Simulation summary

| formula | theory | W_ad (unrelaxed) [J m-2] | interface distance d [Å] | work function Φ of the contact [eV] | change in vacuum level upon adsorption of the 2D material [eV] |
|---|---|---|---|---|---|
| monolayer Bi2Te3 on RuO2(110) | r2SCAN+rVV10 | 0.539 | 2.021 | 5.496 | -0.781 |
| h-BN monolayer on an Y(0001) electrode | r2SCAN+rVV10 | 1.263 | 2.592 | 3.335 | -0.686 |